Calculated properties

Within r2SCAN-L, substitutional Au on the Pt site (Au_Pt) (site 4 of 4) in Pt9CuSn2 (space group P4/mmm, #123) (1 in 18) (remark: doubtful: it includes the strain energy of another functional's geometry) is found to have a substitution energy of 0.27 eV.
Within rVV10, a sheet of SiSe (space group Cmc21) (3 layers) is found to have a cleavage energy of 0.37 J/m².
The (110) surface of Ru2CoCuAl2 (space group P4/mmm) (6.1 Å film) was studied in MACE-MPA-0 (machine-learned potential), where its surface energy equals 1.94 J/m².
Ga3Al2P4Sb (space group R3m, #160) was studied in DFT (r2SCAN), where its energy of formation equals -0.50 eV per atom.
Within DFT (r2SCAN), substitutional Fe on the Ru site (Fe_Ru) in WMoRu3Co3 (space group P-6m2, #187) (1 in 9) is found to have a lattice constant a of 5.278 Å, a lattice constant c of 4.175 Å, a mean distance from the doped site to its 12 nearest neighbours of 2.585 Å and a change in volume per atom of -1.272 %.
RhPt8 (space group I4/mmm, #139) was studied in vdW-DF-C09, where its density of states within about 0.4 eV of the Fermi level equals 1.592 states/eV per atom.
Substitutional Co on the Ni site (Co_Ni) (next to 9 Ni and 3 Pd) in PtPdNi2 (space group R-3m, #166) (25% Co) was studied in DFT-LDA, where its density of states within about 0.4 eV of the Fermi level equals 1.454 states/eV per atom, its spin polarisation near the Fermi level equals -42.76 %, its net spin moment of the cell equals 4.264 μB and its largest spin moment on one atom equals 1.771 μB.
Within PBEsol+U, RbZnP (space group P63/mmc, #194) is found to have a mean electron mass of 0.13 electron masses.
Within DFT-LDA, the (100) surface of Ag2SiSe3 (space group Cmc21) (12.0 Å film) is found to have an electron affinity of 4.56 eV.
Within rev-vdW-DF2, substitutional Na on the In site (Na_In) (6-fold site) in In3Se4 (space group R-3m, #166) (1 in 12) is found to have a density of states within about 0.4 eV of the Fermi level of 0.108 states/eV per atom.
ScAsS3 (space group P21/m) was studied in PET-MAD-S 1.6+D3(BJ) (machine-learned potential), where its bulk modulus equals 34 GPa.
Within PET-MAD-S 1.6 (machine-learned potential), AuCuSn2 (space group R-3, #148) is found to have a bulk modulus of 82 GPa.
A neutral Ti antisite on the Ag site (Ti_Ag) (site 2 of 2) in K2Ag2TiSe4 (space group C222, #21) (36-atom cell, from the pure elements) was studied in DFT (PBEsol), where its defect formation energy equals -0.50 eV.
Within TM, YB4 (101) (space group P4/mbm, #127) (3.5 Å film) is found to have a density of states within about 0.2 eV of the Fermi level of 0.375 states/eV per atom.
Within hybrid DFT (HSE06), Ca2CuGe2 (010) (space group C2/m, #12) (4.3 Å film) is found to have a theoretical band gap of 0.00 eV.
Sc4PS4 (110) (space group I4/m, #87) (17.3 Å film) was studied in vdW-DF2, where its work function equals 4.13 eV.
Hf5RuRh4 (space group P4/mmm, #123) was studied in PET-MAD-S 1.6 (machine-learned potential), where its energy of formation equals -0.88 eV per atom.
MnAl10Au2 (space group C2/m) (far pair) was studied in DFT (r2SCAN), where its shortest distance between the two Au atoms equals 3.939 Å.
S substituting for P (site 3 of 4) in InAl6P4As3 (space group R3m) (1 in 12) was studied in hybrid DFT (HSE06), where its theoretical widest gap near the Fermi level equals 1.748 eV and its theoretical gap between filled and empty levels equals 0.000 eV.
K2NaCdF6 (space group I4/m) was studied in hybrid DFT (HSE06), where its theoretical band gap equals 0.00 eV.
Within hybrid DFT (HSE06), Mg3Y2Lu2Co2 (space group P2/m, #10) is found to have a theoretical band gap of 0.00 eV.
The (11-20) surface of BaAg2 (space group P6/mmm) (14.4 Å film) was studied in DFT (PBEsol), where its work function equals 3.03 eV.
Within DFT (PBEsol), Cd3BPO7 (space group Cm, #8) (remark: doubtful) is found to have a hole mass (harmonic mean over directions) of 1.745 m_e.
La3YTe4O4 (space group C2, #5) was studied in SevenNet-0 (machine-learned potential), where its bulk modulus equals 83 GPa.